Rb4MoO4(O2) [P1] by r2SCAN+rVV10 → net magnetic moment 0.0 μB/atom